We ran ωB97M-V/SMD//B3LYP-D4 with no outer waters on aqueous [CoCl3(H2O)3]⁻ (distorted octahedral, quartet) and found that its cobalt–chlorine Wiberg bond order (WBO) is 0.26 and its Wiberg bond index for Co–O(aqua) is 0.12.